{"formula": "Co₅Ga₆", "sg": "Immm, no. 71", "case": "(112) facet", "xc": "r²SCAN", "E_vac − E_F [eV]": 4.45}
{"formula": "Bi₂Ge₂S₅", "sg": "P3̄m1, no. 164", "xc": "rev-vdW-DF2", "D_calc [g/cm^3]": 5.70, "energy relative to the most stable decomposition products [meV atom⁻¹]": 40}
{"formula": "ordered Hg₀.₂₅Zn₀.₇₅Se", "sg": "Pmn2₁, no. 31", "case": "(010) facet", "xc": "r²SCAN", "E_vac − E_VBM [eV]": 5.81}
{"formula": "Zr8O3N", "sg": "C2/m", "case": "(20-1) surface", "xc": "r²SCAN", "specific surface energy [J m⁻²]": 1.69}
{"formula": "ZrGa3", "sg": "I4/mmm", "xc": "r²SCAN", "formation energy [eV/atom]": -0.51}
{"formula": "Al₂Cl₆Tc", "sg": "Fm3̄m, no. 225", "xc": "time-dependent r²SCAN", "position of the main maximum of −Im(1/ε) in TD-DFT [eV]": 21.7}
{"formula": "CaO₆SnTi₂", "sg": "Pmn2₁, no. 31", "case": "(110) facet", "xc": "r²SCAN", "remark": "perhaps lowered by a distortion", "specific surface energy [J m⁻²]": 0.80}
{"formula": "Hf₃NSc", "sg": "Pmn2₁, no. 31", "xc": "r²SCAN", "bulk modulus B_0 [GPa]": 120}
{"formula": "Ba₄OP₂", "sg": "P2₁/c, no. 14", "case": "(010) facet", "xc": "r²SCAN", "specific surface energy [J m⁻²]": 0.49}
{"formula": "chalcopyrite CdSiAs2", "sg": "I-42d", "xc": "r²SCAN", "r2SCAN Boltzmann-transport lattice thermal conductivity κ_l along the best-conducting direction at room temperature [W/m·K]": 7.99}
{"formula": "nickel metavanadate (NiV₂O₆)", "sg": "C2/m, no. 12", "xc": "r²SCAN+U", "mean free path at which the normalized cumulative κ_ph reaches 0.5 at room temperature in r²SCAN+U BTE calculations [nm]": 10.0, "r2SCAN+U BTE 4ph share of heat-carrying phonon scattering at room temperature [%]": 8.0}
{"formula": "B₂FeMn₂", "sg": "P4/mbm, no. 127", "xc": "r²SCAN", "net spin moment [μB per atom]": 1.31}
{"formula": "GeNdTi", "sg": "P4/nmm, no. 129", "xc": "r²SCAN", "bulk modulus B_0 [GPa]": 79}
{"formula": "Co₂Ge₂NSr₂", "sg": "C2/m, no. 12", "xc": "r²SCAN", "cell volume per atom [Å³ per atom]": 18.8}
{"formula": "Ca₂IrO₅", "sg": "Pnma, no. 62", "xc": "HSE", "calculated band-gap energy [eV]": 1.85}
{"formula": "Hf2Se3S3", "sg": "Pm", "xc": "HSE06, on the structure from r²SCAN+rVV10, of the electrons alone, at long wavelengths", "HSE06 birefringence": 0.584, "refractive index n (HSE06)": 2.680}
{"formula": "calcite-type TiBO3", "sg": "R-3c", "case": "(10-17) surface", "xc": "r²SCAN", "remark": "may be polar", "specific surface energy [J m⁻²]": 1.27}
{"formula": "TlHPO3", "sg": "P21/c", "xc": "r²SCAN+rVV10", "net spin moment [μB per atom]": 0.00}
{"formula": "Fe₅Sn", "sg": "P3̄m1, no. 164", "xc": "r²SCAN+rVV10", "hyperbolic window width ΔE [eV]": 0.00, "chroma C*": 4, "lightness in CIE L*a*b* colour space": 77, "color coordinate a*": 3, "b* value": 3, "minimum plasma frequency over polarization directions [eV]": 5.00}
{"formula": "CCrV", "sg": "P2₁2₁2, no. 18", "xc": "r²SCAN", "cell volume per atom [Å³ per atom]": 10.2}
{"formula": "La₄SbTe₂", "sg": "I4̄2d, no. 122", "case": "wavelength: 633, thickness: 10", "xc": "PBEsol, from the optical spectrum", "Drude plasma energy ħω_p [eV]": 1.61}
{"formula": "cristobalite-type boron phosphate", "xc": "HSE", "remark": "without LO-TO splitting", "ω_max(Γ) [cm⁻¹]": 1154}
{"formula": "Ag2InGaSe4", "sg": "I-4", "xc": "HSE", "formation energy [eV/atom]": -0.57}
{"formula": "NdO₆Pa₂", "sg": "P3̄m1, no. 164", "xc": "rev-vdW-DF2", "D_calc [g/cm^3]": 9.48, "energy relative to the most stable decomposition products [meV atom⁻¹]": 6, "electronic DOS g(E_F) [per eV per atom]": 0.72}
{"formula": "CoO₆Y₃", "sg": "Cmc2₁, no. 36", "xc": "r²SCAN", "D_calc [g/cm^3]": 5.28, "energy relative to the most stable decomposition products [meV atom⁻¹]": 37, "cohesive energy of the solid [eV/atom]": 6.59}
{"formula": "As₄BeSi₂Zn", "sg": "I4̄, no. 82", "xc": "PBEsol, with the gap widened to HSE06's", "electronic part of the relative permittivity after widening the bandgap to that of HSE06": 10.3, "static dielectric constant with the band gap corrected to the HSE06 value": 11.6}
{"formula": "As₄Be₂GeSn", "sg": "I4̄, no. 82", "xc": "strained cells' levels (r²SCAN, without spin-orbit coupling)", "hole deformation potential Ξ_h [eV]": 2.4}
{"formula": "Sb₂Sc₃Te", "sg": "Immm, no. 71", "xc": "the Boltzmann equation for a metal (on r²SCAN's electron-phonon coupling, with PBEsol's spin-orbit correction)", "conduction-electron mean free path at room temperature calculated with r2SCAN plus any correction for spin-orbit interaction [nm]": 10.6, "ρ_ph(300 K) from r2SCAN with any SOC correction [μΩ cm]": 21.04, "r2SCAN resistivity of a square wire of width 8 nm at room temperature, including any spin-orbit correction [μΩ cm]": 34.4, "τ_Drude(300 K) [fs]": 17.3, "resistivity along the most resistive direction divided by that along the least resistive (r²SCAN, any spin-orbit correction included)": 1.06, "r2SCAN electron-phonon resistivity at room temperature in the lowest-resistivity direction, including any SOC correction [μΩ cm]": 20.30}
{"formula": "Ca3In2O6", "sg": "Pbam", "case": "(101) surface", "xc": "r²SCAN", "specific surface energy [J m⁻²]": 1.34}
{"formula": "C₂NiY", "sg": "Amm2, no. 38", "xc": "r²SCAN", "cell volume per atom [Å³ per atom]": 12.1}
{"formula": "Sr3P2", "sg": "I-42d", "experiment": "Sr3P2 (phase not stated): formation enthalpy = -152 kcal/mol (298 K)", "xc": "r²SCAN+rVV10", "formation energy [eV/atom]": -1.27}
{"formula": "gamma-GaSe", "sg": "R3m", "case": "temperature: 300, mass of: Ga, mass: 27.0", "xc": "Boltzmann equation in r²SCAN+D4, with Ga's mass set to 27", "relative coherence contribution to the lattice thermal conductivity at room temperature (BTE, r2SCAN, one element's mass changed) [%]": 0.10, "relative weight of four-phonon processes in the scattering of heat-conducting phonons at room temperature after changing the mass of one atomic species (r2SCAN Boltzmann transport) [%]": 9.3, "phonon mean free path at 50% cumulative lattice thermal conductivity at room temperature (BTE, r2SCAN, one element's mass changed) [nm]": 101.4, "κ_ph,a (300 K, r2SCAN BTE, modified mass for one atomic species) [W/m·K]": 35.80, "b-axis lattice thermal conductivity at room temperature (BTE, r2SCAN) with the atomic mass of one element changed [W/m·K]": 35.80, "κ_L along c at room temperature (r2SCAN BTE, mass of one atomic species changed) [W/m·K]": 2.19}